Within r²SCAN+rVV10, La₂MnSnSe₅ [Cmc2₁, #36] is found to have a sizes of spin moments (with spin-orbit coupling, Mn) of 4.09 μB.
Rh4Sb [I4/m] was studied in DFT-r2SCAN, where its width of hyperbolic range equals 0.00 eV and its mean interband ε2 from 800 to 2500 nm equals 73.
Within DFT-r2SCAN, LaCuAgZn₃ [P6̄m2, #187] is found to have a unscreened plasma energy of free electrons of 5.10 eV, a least unscreened plasma energy over polarisations of 4.94 eV, a lowest plasmon of 12.01 eV, a plasmonic quality −ε1/ε2 at 633 nm of 0.38, a sunlight absorbed by an opaque piece of 34 % and a daylight through a 10 nm film of 27 %.
Within DFT-r2SCAN, BiScO₃ [Pnma, #62] is found to have a hole mass (along c) of 3.5 m_e, a hole mass (along b) of 3.6 m_e and a hole mass (along a) of 3.8 m_e.
C₇H₄FeN₂O₆ [Pna2₁, #33] was studied in r²SCAN+rVV10, where its nearest neighbours (O–H) equals 1.00 Å, its nearest neighbours (C–H) equals 1.08 Å, its nearest neighbours (C–O) equals 1.24 Å, its nearest neighbours (C–N) equals 1.33 Å and its nearest neighbours (Fe–O) equals 2.03 Å.
Within DFT-r2SCAN, Ti₃CrRu₄ [P4/mmm, #123] is found to have a field gradient Vzz (Cr) of 1.77 ×10²¹ V/m², a field gradient's asymmetry (Cr) of 0.24, a quadrupole coupling size (Cr) of 6.44 MHz and a highest NQR line (Cr) of 3.25 MHz.
Within DFT-r2SCAN, V₂Ni₉Sn [P4/mmm, #123] is found to have a volume of 11.5 Å³ per atom.
Within DFT-r2SCAN, In₄GaBi [P4/mmm, #123] is found to have a colour CIELAB (L*) of 94, a colour CIELAB (a*) of 0.00, a colour CIELAB (b*) of 0.00 and a colour CIELAB (C*) of 0.00.
Within DFT-r2SCAN, V₆Mo₅Sb [Immm, #71] is found to have an absorption of a small sphere in water (400 to 700 nm) of 8.8 μm²/μm³ and an absorption of a small sphere in water (700 to 1350 nm) of 3.2 μm²/μm³.
Within DFT-r2SCAN, Co₂Ir [Immm, #71] is found to have a sizes of spin moments (with spin-orbit coupling, Co) of 2.09 μB, a sizes of spin moments (with spin-orbit coupling, Ir) of 0.83 μB and a net spin moment (with spin-orbit coupling) of 4.81 μB per formula unit.
Within r²SCAN+rVV10, Na₃HBrCl [P2₁/m, #11] is found to have an electron density of states mass of 1.4 m_e, an effective density of conduction states at 300 K of 4.3e+19 per cm³, a distance to the next conduction band of 1.22 eV, a hole mass of 10 m_e, a hole density of states mass of 14 m_e and an effective density of valence states at 300 K of 1.3e+21 per cm³.
RaTa₂O₆ [Pbam, #55] was studied in DFT-r2SCAN, where its electrons per atom (filled shells, Ta 5d) equals 2.3, its band centre from the valence band top (filled shells, Ta 5d) equals -3.79 eV, its electrons per atom (filled shells, O 2p) equals 5.0 and its band centre from the valence band top (filled shells, O 2p) equals -2.42 eV.
Within DFT-r2SCAN, MnRu [Pm-3m] is found to have an absorption of a small sphere in water (400 to 700 nm) of 11 μm²/μm³ and an absorption of a small sphere in water (700 to 1350 nm) of 4.3 μm²/μm³.
Within DFT-r2SCAN, Ba2AuSn [P21/m] is found to have a formation energy of -0.74 eV per atom.
Within DFT-r2SCAN, Na₅CuF₈ [Cmmm, #65] is found to have a nearest neighbours (Cu–F) of 1.89 Å and a nearest neighbours (Na–F) of 2.19 Å.
Sc4SbTe2Se [P2/m] was studied in DFT-r2SCAN, where its resistivity times mean free path along worst axis equals 29.2 ×10⁻¹⁶ Ω m².
Within r²SCAN+U+rVV10 shifted to the HSE06 gap, LiFe₂Cl₆ [C2, #5] is found to have a refractive index at 589 nm (at 32° from c) of 1.94, a refractive index at 589 nm (along b) of 1.99 and a refractive index at 589 nm (at 43° from a) of 2.04.
Within DFT-r2SCAN, La3NiIn11 [P4/mmm] is found to have an electrons per atom (filled shells, La 5d) of 2.5, a band centre from the Fermi level (filled shells, La 5d) of -2.21 eV, an electrons per atom (filled shells, La 4f) of 0.1, a band centre from the Fermi level (filled shells, La 4f) of -1.20 eV, an electrons per atom (filled shells, Ni 3d) of 8.9 and a band centre from the Fermi level (filled shells, Ni 3d) of -1.84 eV.
Within DFT-HSE06, CuN₄O₁₀ [P2₁/m, #11] is found to have a theoretical least direct gap of 3.42 eV.
C8H11N3O3S [P-1] was studied in r²SCAN+rVV10, where its electrons per atom (filled shells, C 2p) equals 2.8, its band centre from the valence band top (filled shells, C 2p) equals -4.81 eV, its electrons per atom (filled shells, H 1s) equals 0.6, its band centre from the valence band top (filled shells, H 1s) equals -5.30 eV, its electrons per atom (filled shells, O 2p) equals 4.8 and its band centre from the valence band top (filled shells, O 2p) equals -2.92 eV.
Within r²SCAN+rVV10, K₂NpPu₂S₆ [C2/m, #12] is found to have a formation energy of -1.93 eV per atom.
FeIr [I4₁/amd, #141] was studied in DFT-r2SCAN, where its unscreened plasma energy of free electrons equals 3.98 eV, its plasmonic quality −ε1/ε2 at 633 nm equals 0.12, its sunlight absorbed by an opaque piece equals 32 %, its daylight through a 10 nm film equals 9 % and its mean interband ε2 from 800 to 2500 nm equals 58.
Within r²SCAN+rVV10, C8H5MnO3 [P21/c] is found to have an electron density of states mass of 7.9 m_e, an effective density of conduction states at 300 K of 5.6e+20 per cm³, a distance to the next conduction band of 0.00 eV, a hole mass of 19 m_e, a hole density of states mass of 14 m_e and an effective density of valence states at 300 K of 1.3e+21 per cm³.
HfNbMoZn [P4mm, #99] was studied in DFT-r2SCAN, where its resistivity times mean free path along worst axis equals 14.5 ×10⁻¹⁶ Ω m².